DFT results

* ZrTe2, freestanding sheet: optB88-vdW work function 5.00 eV
* Hf3TaS3Se5, freestanding sheet: revPBE work function 4.93 eV
* PdBr2, freestanding sheet, on the lattice of NiBr2: DFT-HSE06 (remark: doubtful: this k-mesh is coarse for a metal) work function 5.70 eV
* Fe2OTe, freestanding sheet: revPBE (remark: doubtful: the cells may differ in a second way, such as a distortion that only some of them made, so their differences needn't come from the stated change) work function 4.39 eV
* VCl3, freestanding sheet: DFT-PBE work function 5.84 eV
* Si, sheet: optB86b-vdW work function 4.68 eV
* PdTaNbS6, freestanding sheet, +4% biaxial strain in its plane: DFT-PBEsol work function 5.71 eV
* GeBi2Te4, freestanding sheet, +4% biaxial strain in its plane: r2SCAN+SOC (remark: doubtful) work function 5.44 eV
* ZrSeTe, freestanding sheet, -2% biaxial strain in its plane: DFT-PBE (remark: doubtful) work function 4.95 eV
* Au2Te2Se, freestanding sheet, on the lattice of Bi2Te2Se: DFT-PBE work function 4.46 eV
* WReS4, freestanding sheet, +0.5% biaxial strain in its plane: MS2 work function 4.42 eV
* V2SbPSe6, freestanding sheet: revPBE (remark: doubtful) work function 4.93 eV
* NbOSe, freestanding sheet: revPBE (remark: doubtful) work function 5.27 eV
* NiZnPCl, freestanding sheet: DFT-PBEsol (remark: doubtful) work function 4.82 eV
* NbS2, freestanding sheet: DFT-PBE work function 6.07 eV
* NbW2S3Se3, freestanding sheet: DFT-PBEsol work function 5.51 eV
* Re2SSe3, freestanding sheet, on the lattice of W2SSe3: DFT-r2SCAN (remark: doubtful) work function 4.42 eV
* FePTe3, freestanding sheet, +2% uniaxial strain in its plane, at right angles to a shortest lattice vector: DFT (LDA) (remark: doubtful) work function 4.94 eV
* NbSn3S8, sheet: DFT-r2SCAN work function 5.92 eV
* MoS2, freestanding sheet: DFT (LDA) work function 5.90 eV
* W2SSe3, freestanding sheet, +1% biaxial strain in its plane: DFT-PBE work function 5.14 eV
* In4S3Te3, freestanding sheet: DFT-PBEsol work function 5.34 eV
* GaSbTe3, freestanding sheet: DFT-PBEsol (remark: doubtful) work function 4.72 eV
* AgGaSSe, freestanding sheet: BLYP (remark: doubtful) work function 5.18 eV
* TiMo2S6, freestanding sheet: DFT-PBEsol work function 5.73 eV
* TaS2, freestanding sheet: DFT-PBEsol work function 5.06 eV
* C, sheet: BLYP (remark: doubtful) work function 3.94 eV
* TiVSnS6, freestanding sheet: DFT-PBEsol work function 5.87 eV
* NbSnS2Se2, freestanding sheet: WC work function 5.58 eV
* V3Se4S2, freestanding sheet, on the lattice of Sn3Se4S2: DFT-r2SCAN work function 5.82 eV
* CoVS2Br2, freestanding sheet: revPBE (remark: doubtful) work function 5.26 eV
* Nb3Se4, freestanding sheet, on the lattice of Bi3Se4: DFT-PBE work function 4.45 eV